* orthorhombic GeO6Si2 (C222), (010)-plane biaxial strain: +1.6%: PBEsol energy relative to the unstrained cell 3.870 meV/atom, mean in-plane stress, positive in tension 2.715 GPa
* orthorhombic Si4TiW (F222), (001)-plane biaxial strain: -0.8%: PET-OMAD-S (machine-learned potential) energy relative to the unstrained cell 1.693 meV/atom, mean in-plane stress, positive in tension -2.643 GPa
* trigonal MgNb2O9Sr3 (P-3m1), [11-20] axis strained uniaxially by -0.5%: SevenNet-l3i5 (machine-learned potential) energy relative to the unstrained cell 0.186 meV/atom, uniaxial stress, positive in tension -0.915 GPa
* hexagonal O2Si (P6_222), (0001)-plane biaxial strain: -2%: PBEsol energy relative to the unstrained cell 5.164 meV/atom, mean in-plane stress, positive in tension -2.789 GPa